Simulation summary

formula	symmetry	system	method	remark	result
F₆K₂MnNa	I4/mmm, no. 139	-	PBE+U	-	E_f -3.01 eV per atom
AgAl₃Cu	P3m1, no. 156	-	PET-OMat-S (machine-learned potential)	without LO-TO splitting	highest-frequency Γ mode without LO–TO splitting 320 cm^-1
CdMnTe₂	Cm, no. 8	shear strain of +2.25% between the [100] and [010] directions	GGA-PBEsol	-	⟨dNN⟩ 2.704 angstrom; minimum first-shell distance around Cd 2.790 angstrom; d_max from Cd to its first coordination shell 2.812 angstrom
FeS₂TaTe₂	P6̄m2, no. 187	-	rev-vdW-DF2	-	E_f -0.26 eV per atom